Calculated properties

Within PET-OMat-S (machine-learned potential), Na2ThAs2 (P-3m1) is found to have an elastic constant C44 of 26.17 GPa, a Poisson's ratio (Hill average) of 0.236, a longitudinal speed of sound in a polycrystal of 3.822 km/s, a transverse speed of sound in a polycrystal of 2.245 km/s and an elastic Debye temperature of 247.7 K.
Within r2SCAN, chalcopyrite copper aluminum ditelluride is found to have an elastic constant C44 of 36.94 GPa, a highest zone-centre vibration of the computed cell of 320.4 cm⁻¹, a Poisson's ratio (Hill average) of 0.300, a longitudinal speed of sound in a polycrystal of 4.272 km/s, a transverse speed of sound in a polycrystal of 2.283 km/s and an elastic Debye temperature of 251.8 K. As measured, it has a Debye temperature of 303 K (chalcopyrite).
Within HSE06, RuCoPbO6 (P312) (remark: doubtful) is found to have an elastic constant C44 of 80.81 GPa, a Poisson's ratio (Hill average) of 0.315, a longitudinal speed of sound in a polycrystal of 6.254 km/s, a transverse speed of sound in a polycrystal of 3.249 km/s and an elastic Debye temperature of 488.0 K.
Within PET-OMat-S (machine-learned potential), trigonal Mg$_3$Zn$_3$S$_4$Te$_2$ (#156) is found to have an elastic constant C44 of 15.75 GPa, a Poisson's ratio (Hill average) of 0.318, a longitudinal speed of sound in a polycrystal of 4.553 km/s, a transverse speed of sound in a polycrystal of 2.354 km/s and an elastic Debye temperature of 268.8 K.
Within PET-OMAD-S (machine-learned potential), HfTi2Ru3 (P4/mmm) is found to have an elastic constant C44 of 78.08 GPa, a Poisson's ratio (Hill average) of 0.290, a longitudinal speed of sound in a polycrystal of 5.575 km/s, a transverse speed of sound in a polycrystal of 3.030 km/s and an elastic Debye temperature of 408.8 K.
Within EAM (force field), tetragonal ZrTi$_2$Ag (#123) is found to have an elastic constant C44 of 62.21 GPa, a Poisson's ratio (Hill average) of 0.369, a longitudinal speed of sound in a polycrystal of 4.651 km/s, a transverse speed of sound in a polycrystal of 2.121 km/s and an elastic Debye temperature of 265.9 K.
Within MACE-MPA-0 (machine-learned potential), tetragonal Zr$_4$NiRu (#97) is found to have an elastic constant C44 of 29.13 GPa, a Poisson's ratio (Hill average) of 0.383, a longitudinal speed of sound in a polycrystal of 4.688 km/s, a transverse speed of sound in a polycrystal of 2.039 km/s and an elastic Debye temperature of 255.1 K.
Within PBEsol, tetragonal In$_2$SnSe (#122) is found to have an elastic constant C44 of 21.48 GPa, a Poisson's ratio (Hill average) of 0.325, a longitudinal speed of sound in a polycrystal of 3.330 km/s, a transverse speed of sound in a polycrystal of 1.695 km/s and an elastic Debye temperature of 177.0 K.
hexagonal La$_2$PdCuGe$_2$ (#187) was studied in SevenNet-0 (machine-learned potential), where its elastic constant C44 equals 18.39 GPa, its Poisson's ratio (Hill average) equals 0.382, its longitudinal speed of sound in a polycrystal equals 3.730 km/s, its transverse speed of sound in a polycrystal equals 1.628 km/s and its elastic Debye temperature equals 193.5 K.
trigonal Sc$_2$InY$_3$N$_6$ (#164) was studied in PET-OMAD-S+D3(BJ) (machine-learned potential), where its elastic constant C44 equals 112.0 GPa, its Poisson's ratio (Hill average) equals 0.234, its longitudinal speed of sound in a polycrystal equals 7.496 km/s, its transverse speed of sound in a polycrystal equals 4.419 km/s and its elastic Debye temperature equals 626.3 K.
Within MACE-MPA-0 (machine-learned potential), RbK4CuO2S (P4/mmm, tetragonal) is found to have an elastic constant C44 of 3.16 GPa, a Poisson's ratio (Hill average) of 0.334, a longitudinal speed of sound in a polycrystal of 3.666 km/s, a transverse speed of sound in a polycrystal of 1.832 km/s and an elastic Debye temperature of 201.7 K.
Ca2Ir2GaSi (P4mm) was studied in PET-MAD-S 1.6 (machine-learned potential), where its elastic constant C44 equals 38.56 GPa, its Poisson's ratio (Hill average) equals 0.181, its longitudinal speed of sound in a polycrystal equals 4.027 km/s, its transverse speed of sound in a polycrystal equals 2.513 km/s and its elastic Debye temperature equals 300.8 K.
tetragonal La$_2$ScInN$_4$ (#123) was studied in PET-MAD-S 1.6 (machine-learned potential), where its elastic constant C44 equals 92.99 GPa, its Poisson's ratio (Hill average) equals 0.248, its longitudinal speed of sound in a polycrystal equals 6.223 km/s, its transverse speed of sound in a polycrystal equals 3.604 km/s and its elastic Debye temperature equals 477.2 K.
hexagonal La$_2$Ni$_2$GeP (#187) was studied in MACE-MPA-0 (machine-learned potential), where its elastic constant C44 equals 29.80 GPa, its Poisson's ratio (Hill average) equals 0.333, its longitudinal speed of sound in a polycrystal equals 4.335 km/s, its transverse speed of sound in a polycrystal equals 2.167 km/s and its elastic Debye temperature equals 264.7 K.
TaFeCoPb (F-43m) was studied in HSE06, where its elastic constant C44 equals 86.32 GPa, its largest spin moment on one atom equals 2.290 μB, its Poisson's ratio (Hill average) equals 0.263, its longitudinal speed of sound in a polycrystal equals 3.945 km/s, its transverse speed of sound in a polycrystal equals 2.237 km/s and its elastic Debye temperature equals 296.8 K.
rhombohedral MgCd$_6$SeTe$_6$ (#160) was studied in PET-OMat-S+D3(BJ) (machine-learned potential), where its elastic constant C44 equals 10.39 GPa, its Poisson's ratio (Hill average) equals 0.363, its longitudinal speed of sound in a polycrystal equals 3.199 km/s, its transverse speed of sound in a polycrystal equals 1.485 km/s and its elastic Debye temperature equals 154.6 K.